Calculated properties

formula & symmetry & theory & remark & net magnetization [μ_B/atom] \\
\hline
tetragonal Mn$_{2}$Cu$_{10}$Sb$_{4}$S$_{13}$ & I$\bar{4}$2m & hybrid DFT (HSE06) & - & 0.00 \\
orthorhombic Ti$_{4}$GeN$_{2}$ & Cmcm & DFT (r2SCAN) & - & 0.00 \\
rhombohedral BiSb$_{3}$Te$_{6}$ & R3m & r2SCAN+D4 & - & 0.00 \\
Fe(NO3)2 & C2/c & r2SCAN+U+rVV10 & - & 0.00 \\
trigonal VMn$_{7}$Sr$_{8}$Se$_{8}$O$_{48}$ & P312 & r2SCAN+U & the magnetic order is undecided & 0.11 \\
cubic ZnW$_{7}$ & Im$\bar{3}$m & DFT (r2SCAN) & - & 0.00 \\
triclinic Zn$_{2}$HgSiS$_{5}$ & P1 & r2SCAN+rVV10 & - & 0.00 \\
tetragonal CdBaTl$_{2}$Br$_{2}$F$_{4}$ & P4/nmm & r2SCAN+rVV10 & - & 0.00 \\